Q: What does r2SCAN give for the (100) surface of LiFeAs (P4/nmm) (5.7 Å film)?
A: The magnetic moment is 0.89 μB per atom.

Task: estimate the PBEsol result for YHo3N4 (No. 221).
Answer: magnetic moment 1.51 μB per atom